DFT results

HgTe5Zn4 (space group I-4m2, no. 119) by SevenNet-l3i5 (machine-learned potential) -> elastic constant C44 25.51 GPa
SrMn2As2 (space group P-3m1), spins alternating (11-20) planes by DFT (PBEsol) -> density 5.390 g/cm³, mean distance to the nearest neighbour 2.586 Å
fcc gold, (001)-plane biaxial strain: +3% by DFT (PBE) (remark: doubtful) -> energy relative to the unstrained cell 2.090 meV/atom
FeGa2Ge2Mo (space group P-4m2, no. 115) by DFT-LDA -> theoretical band gap 0.00 eV